Pca2₁ HfO2 with 3.12% Be on cation sites, compensated by vacancies on 1.56% of O sites (epitaxially strained to the (001) plane of the polar phase at +2% biaxial strain, in its own lowest-energy orientation, single Hf31BeO63 SQS) was studied in r2SCAN+rVV10 (remark: not checked against measurements), where its energy relative to the polar orthorhombic Pca2_1 film equals -5.3 meV per formula unit. polar orthorhombic (Pca21) HfO2 with Y on 6.25% of the cation sites and Ta on 6.25% of the cation sites (epitaxially strained to the (001) plane of the polar phase at +2% biaxial strain, in its own lowest-energy orientation, single Hf28Y2Ta2O64 SQS) was studied in DFT-LDA (remark: not checked against measurements), where its energy relative to the polar orthorhombic Pca2_1 film equals -11.0 meV per formula unit. Pca2₁ HfO2 with 6.25% Y on cation sites, compensated by vacancies on 1.56% of O sites (epitaxially strained to the (111) plane of the polar phase at +3% biaxial strain, in its own lowest-energy orientation, single Hf30Y2O63 SQS) was studied in r2SCAN meta-GGA (remark: not checked against measurements), where its energy relative to the polar orthorhombic Pca2_1 film equals 0.0 meV per formula unit. Pca2₁ ZrO2 with 6.25% Er on cation sites, compensated by vacancies on 1.56% of O sites (epitaxially strained to the (001) plane of the polar phase at 0% biaxial strain, in its own lowest-energy orientation, single Zr30Er2O63 SQS) was studied in r2SCAN meta-GGA (remark: not checked against measurements), where its energy relative to the polar orthorhombic Pca2_1 film equals 0.0 meV per formula unit. Within DFT-LDA, polar orthorhombic (Pca21) HfO2 with La on 6.25% of the cation sites and Nb on 6.25% of the cation sites (epitaxially strained to the (001) plane of the polar phase at 0% biaxial strain, in its own lowest-energy orientation, single Hf28La2Nb2O64 SQS) (remark: not checked against measurements) is found to have an energy relative to the polar orthorhombic Pca2_1 film of 0.0 meV per formula unit. tetragonal (P42/nmc) ZrO2 with Ga on 6.25% of the cation sites and compensating vacancies on 1.56% of the O sites (clamped to the polar phase's (111) plane at +1% biaxial strain, in its own lowest orientation, one quasi-random Zr30Ga2O63 cell) was studied in DFT (PBEsol) (remark: the same calculation in r2SCAN+rVV10 missed its lab check), where its energy relative to the polar orthorhombic Pca2_1 film equals 1.6 meV per formula unit. HfO2, tetragonal, S.G. P42/nmc, N on 3.12% of anion sites, compensating O vacancies on 1.56% of O sites (clamping: polar-phase (111) plane at 0% biaxial strain, orientation: lowest in energy for this phase, cell: Hf32O61N2) was studied in HSE06 on r2SCAN+rVV10 geometries (remark: the same calculation in r2SCAN+rVV10 missed its lab check; the tetragonal cell is distorted, and is tetragonal only on average), where its energy relative to the polar orthorhombic Pca2_1 film equals 51.1 meV per formula unit. Within DFT-LDA, antipolar orthorhombic (Pbca) Hf0.5Zr0.5O2 with Ce on 12.5% of the cation sites (clamped to the polar phase's (001) plane at +2% biaxial strain, in its own lowest orientation, one quasi-random Hf14Zr14Ce4O64 cell) (remark: not checked against measurements) is found to have an energy relative to the polar orthorhombic Pca2_1 film of -13.6 meV per formula unit. Pca2₁ HfO2 with 6.25% Sc on cation sites, compensated by vacancies on 1.56% of O sites (epitaxially strained to the (001) plane of the polar phase at 0% biaxial strain, in its own lowest-energy orientation, single Hf30Sc2O63 SQS) was studied in DFT-LDA (remark: not checked against measurements), where its energy relative to the polar orthorhombic Pca2_1 film equals 0.0 meV per formula unit. antipolar orthorhombic (Pbca) HfO2 with La on 6.25% of the cation sites and compensating vacancies on 1.56% of the O sites (clamped to the polar phase's (001) plane at -3% biaxial strain, in its own lowest orientation, one quasi-random Hf30La2O63 cell) was studied in DFT (PBEsol) (remark: not checked against measurements), where its energy relative to the polar orthorhombic Pca2_1 film equals -74.5 meV per formula unit. Within DFT-LDA, Nd-doped tetragonal (P42/nmc) HfO2 with Nd on 6.25% of cation sites and compensating vacancies on 1.56% of O sites (epitaxially strained to the (111) plane of the polar phase at +2% biaxial strain, in its own lowest-energy orientation, single Hf30Nd2O63 SQS) (remark: the same calculation in r2SCAN+rVV10 missed its lab check; the tetragonal cell is distorted, and is tetragonal only on average) is found to have an energy relative to the polar orthorhombic Pca2_1 film of 4.9 meV per formula unit. Pca2₁ Hf0.5Zr0.5O2 with 6.25% Ca on cation sites, compensated by vacancies on 3.12% of O sites (epitaxially strained to the (111) plane of the polar phase at +2% biaxial strain, in its own lowest-energy orientation, single Hf15Zr15Ca2O62 SQS) was studied in r2SCAN meta-GGA (remark: not checked against measurements), where its energy relative to the polar orthorhombic Pca2_1 film equals 0.0 meV per formula unit. Pca2₁ HfO2 with 6.25% Mg on cation sites, compensated by vacancies on 3.12% of O sites (epitaxially strained to the (001) plane of the polar phase at -2% biaxial strain, in its own lowest-energy orientation, single Hf30Mg2O62 SQS) was studied in DFT (PBEsol) (remark: not checked against measurements), where its energy relative to the polar orthorhombic Pca2_1 film equals -25.2 meV per formula unit. the P21/c monoclinic phase of Hf0.5Zr0.5O2 with Be dopants at 3.12% of cation sites and charge-neutralizing O vacancies at 1.56% of sites (epitaxially strained to the (111) plane of the polar phase at 0% biaxial strain, in its own lowest-energy orientation, single Zr16Hf15BeO63 SQS) was studied in r2SCAN+rVV10 (remark: not checked against measurements; the monoclinic phase is strongly distorted), where its energy relative to the polar orthorhombic Pca2_1 film equals 37.5 meV per formula unit. Within r2SCAN+rVV10, antipolar orthorhombic (Pbca) Hf0.5Zr0.5O2 with N on 3.12% of the anion sites and compensating vacancies on 1.56% of the O sites (clamped to the polar phase's (001) plane at -2% biaxial strain, in its own lowest orientation, one quasi-random Hf16Zr16O61N2 cell) (remark: not checked against measurements) is found to have an energy relative to the polar orthorhombic Pca2_1 film of -45.3 meV per formula unit. Ba-doped tetragonal (P42/nmc) Hf0.5Zr0.5O2 with Ba on 3.12% of cation sites and compensating vacancies on 1.56% of O sites (epitaxially strained to the (111) plane of the polar phase at -1% biaxial strain, in its own lowest-energy orientation, single Zr16Hf15BaO63 SQS) was studied in HSE06 on r2SCAN+rVV10 geometries (remark: the same calculation in r2SCAN+rVV10 missed its lab check; the tetragonal cell is distorted, and is tetragonal only on average), where its energy relative to the polar orthorhombic Pca2_1 film equals 29.7 meV per formula unit. Within HSE06 on r2SCAN+rVV10 geometries, antipolar orthorhombic (Pbca) ZrO2 with La on 6.25% of the cation sites and Nb on 6.25% of the cation sites (clamped to the polar phase's (001) plane at +2% biaxial strain, in its own lowest orientation, one quasi-random Zr28La2Nb2O64 cell) (remark: not checked against measurements) is found to have an energy relative to the polar orthorhombic Pca2_1 film of 2.1 meV per formula unit. Pca2₁ Hf0.5Zr0.5O2 with 3.12% Zn on cation sites, compensated by vacancies on 1.56% of O sites (epitaxially strained to the (001) plane of the polar phase at 0% biaxial strain, in its own lowest-energy orientation, single Zr16Hf15ZnO63 SQS) was studied in DFT-LDA (remark: not checked against measurements), where its energy relative to the polar orthorhombic Pca2_1 film equals 0.0 meV per formula unit. the P21/c monoclinic phase of ZrO2 with Sr dopants at 6.25% of cation sites and charge-neutralizing O vacancies at 3.12% of sites (epitaxially strained to the (001) plane of the polar phase at +2% biaxial strain, in its own lowest-energy orientation, single Zr30Sr2O62 SQS) was studied in HSE06 on r2SCAN+rVV10 geometries (remark: not checked against measurements; the monoclinic phase is strongly distorted), where its energy relative to the polar orthorhombic Pca2_1 film equals -58.7 meV per formula unit. monoclinic (P21/c) Hf0.5Zr0.5O2 with Y on 6.25% of the cation sites and Ta on 6.25% of the cation sites (clamped to the polar phase's (001) plane at 0% biaxial strain, in its own lowest orientation, one quasi-random Hf14Zr14Y2Ta2O64 cell) was studied in DFT-LDA (remark: not checked against measurements), where its energy relative to the polar orthorhombic Pca2_1 film equals -33.3 meV per formula unit. Within r2SCAN meta-GGA, the P21/c monoclinic phase of Hf0.5Zr0.5O2 with Ba dopants at 6.25% of cation sites and charge-neutralizing O vacancies at 3.12% of sites (epitaxially strained to the (001) plane of the polar phase at +2% biaxial strain, in its own lowest-energy orientation, single Hf15Zr15Ba2O62 SQS) (remark: not checked against measurements) is found to have an energy relative to the polar orthorhombic Pca2_1 film of -39.5 meV per formula unit. m-Hf0.5Zr0.5O2 (P21/c) (epitaxially strained to the (101) plane of the polar phase at +3% biaxial strain, in its own lowest-energy orientation, single Hf16Zr16O64 SQS) was studied in DFT-LDA (remark: not checked against measurements), where its energy relative to the polar orthorhombic Pca2_1 film equals -55.9 meV per formula unit. Ca-substituted Pbca ZrO2 (antipolar orthorhombic), Ca/(all cations) = 6.25%, compensating O vacancy site fraction = 3.12% (epitaxially strained to the (001) plane of the polar phase at +2% biaxial strain, in its own lowest-energy orientation, single Zr30Ca2O62 SQS) was studied in HSE06 on r2SCAN+rVV10 geometries (remark: not checked against measurements; the polar phase is strongly distorted), where its energy relative to the polar orthorhombic Pca2_1 film equals -29.8 meV per formula unit. Ti:ZrO2 in the antipolar Pbca phase, 12.5 cation% Ti (epitaxially strained to the (001) plane of the polar phase at +2% biaxial strain, in its own lowest-energy orientation, single Zr28Ti4O64 SQS) was studied in r2SCAN+rVV10 (remark: not checked against measurements), where its energy relative to the polar orthorhombic Pca2_1 film equals 4.8 meV per formula unit. Within r2SCAN meta-GGA, ZrO2, tetragonal, S.G. P42/nmc, N on 3.12% of anion sites, compensating O vacancies on 1.56% of O sites (clamping: polar-phase (111) plane at 0% biaxial strain, orientation: lowest in energy for this phase, cell: Zr32O61N2) (remark: the same calculation in r2SCAN+rVV10 missed its lab check) is found to have an energy relative to the polar orthorhombic Pca2_1 film of 16.5 meV per formula unit. Within DFT (PBEsol), Pca2₁ ZrO2 with 6.25% Lu on cation sites, compensated by vacancies on 1.56% of O sites (epitaxially strained to the (001) plane of the polar phase at -2% biaxial strain, in its own lowest-energy orientation, single Zr30Lu2O63 SQS) (remark: not checked against measurements) is found to have an energy relative to the polar orthorhombic Pca2_1 film of -23.7 meV per formula unit. Within r2SCAN+rVV10, Ce:ZrO2 in the antipolar Pbca phase, 12.5 cation% Ce (epitaxially strained to the (001) plane of the polar phase at +2% biaxial strain, in its own lowest-energy orientation, single Zr28Ce4O64 SQS) (remark: not checked against measurements) is found to have an energy relative to the polar orthorhombic Pca2_1 film of -9.4 meV per formula unit. ZrO2:Ce (Pca2₁, Ce on 6.25% of cation sites) (epitaxially strained to the (001) plane of the polar phase at +2% biaxial strain, in its own lowest-energy orientation, single Zr30Ce2O64 SQS) was studied in DFT (PBEsol) (remark: not checked against measurements), where its energy relative to the polar orthorhombic Pca2_1 film equals -10.2 meV per formula unit. Within DFT-LDA, Mg-substituted Pbca Hf0.5Zr0.5O2 (antipolar orthorhombic), Mg/(all cations) = 3.12%, compensating O vacancy site fraction = 1.56% (epitaxially strained to the (001) plane of the polar phase at +1% biaxial strain, in its own lowest-energy orientation, single Zr16Hf15MgO63 SQS) (remark: not checked against measurements) is found to have an energy relative to the polar orthorhombic Pca2_1 film of -17.5 meV per formula unit. monoclinic (P21/c) ZrO2 with Sn on 6.25% of the cation sites (clamped to the polar phase's (001) plane at -2% biaxial strain, in its own lowest orientation, one quasi-random Zr30Sn2O64 cell) was studied in r2SCAN+rVV10 (remark: not checked against measurements), where its energy relative to the polar orthorhombic Pca2_1 film equals -24.2 meV per formula unit. Within HSE06 on r2SCAN+rVV10 geometries, Mg-substituted Pbca HfO2 (antipolar orthorhombic), Mg/(all cations) = 3.12%, compensating O vacancy site fraction = 1.56% (epitaxially strained to the (001) plane of the polar phase at +2% biaxial strain, in its own lowest-energy orientation, single Hf31MgO63 SQS) (remark: not checked against measurements) is found to have an energy relative to the polar orthorhombic Pca2_1 film of -14.5 meV per formula unit. Within r2SCAN+rVV10, O-deficient t-ZrO2 (P42/nmc) with 3.12% of O sites vacant and uncompensated (clamping: polar-phase (001) plane at 0% biaxial strain, orientation: lowest in energy for this phase, cell: Zr32O62) (remark: this method missed its lab check) is found to have an energy relative to the polar orthorhombic Pca2_1 film of 25.6 meV per formula unit.